crystal; space group; case; method; result
BaCuSb; P6_3/mmc; -; HSE; mean atomic volume 29.4 Å³/atom
Y2FeBr2; P21/m; -; r2SCAN+rVV10; "maximum magnetic moment on an individual atom 2.53 Bohr magnetons; saturation magnetization 0.00 T; absolute spin polarisation at the Fermi level 0.0 %; energy of the lowest non-ferromagnetic order relative to the ferromagnetic state -31 meV per magnetic atom"
K2PdBr4Cl2; I4/mmm; -; r2SCAN+rVV10; mean atomic volume 27.9 Å³/atom
LiCuGe; P-6m2; without spin polarization; r²SCAN; mean atomic volume 14.2 Å³/atom